Simulation summary

According to r2SCAN, TaCrRh6 [#123] has a magnetization M of 0.00 μB per atom.

According to r2SCAN, Sr4AgAu [#123] has a site-projected magnetic moment of Ag of -0.04 Bohr magnetons and a site-projected magnetic moment of Au of 0.07 Bohr magnetons.

At the r2SCAN level, Li4ScNp3S8 [#166] shows a site-projected magnetic moment of Sc of 0.07 Bohr magnetons and a site-projected magnetic moment of Np of 3.59 Bohr magnetons.

According to r2SCAN, SrLa5N6 [C2/m] has a density of states at the Fermi level of 0.77 per eV per atom.

At the r2SCAN level, Sc6Mg5Tl [#65] shows a plasma frequency of 2.58 eV, a root mean square (RMS) electron velocity on the Fermi surface of 2.77 ×10⁵ m/s, a resistivity–mean free path product (ρλ) of 22.6 ×10⁻¹⁶ Ω m², a lowest free-carrier plasma energy of 2.39 eV, a maximum plasma frequency of 2.90 eV and a ρ × λ (best axis) of 18.1 ×10⁻¹⁶ Ω m².

At the r²SCAN+U level, Sr2Ni(BO3)2 [#12] shows a single-crystal elastic constant C11 of 242 GPa, a single-crystal elastic constant C12 of 83.8 GPa, a single-crystal elastic constant C13 of 54.3 GPa, a single-crystal elastic constant C22 of 297 GPa, a single-crystal elastic constant C23 of 59.1 GPa and a single-crystal elastic constant C33 of 148 GPa.

According to HSE06, Ni2InSbO6 [#146] has a calculated band gap E_g of 2.95 eV.

At the r2SCAN level, LaYAl4 [F-43m] shows a plasma frequency of 3.54 eV, a root mean square (RMS) electron velocity on the Fermi surface of 3.34 ×10⁵ m/s and a resistivity–mean free path product (ρλ) of 15.8 ×10⁻¹⁶ Ω m².

At the HSE06 level, GeSb4Te4 [#164] shows a calculated band gap including spin-orbit coupling of 0.17 eV.

According to r2SCAN, Ca2Zn4GeSi3 [#115] has a Si 3p PDOS per atom integrated over occupied states of 4.0 and a mean energy of the filled silicon 3p states measured from the Fermi level of -3.24 eV.

At the r2SCAN level, Y5MgSe6 [C2/m] shows a mean Y Bader volume of 16.3 Å3, a mean Mg Bader volume of 6.1 Å3 and a mean Se Bader volume of 32.2 Å3.

At the r²SCAN+U level, Fr3WF8 [#121] shows a site-projected magnetic moment of W of 0.51 Bohr magnetons.